DFT results

When rhombohedral Ta₂Li₁₆As₈O [R3̄, rhombohedral] is calculated with MACE-MPA-0 (machine-learned potential), the lowest q = 0 optical phonon frequency ν_opt (minus sign if imaginary) is 50.47 cm-1.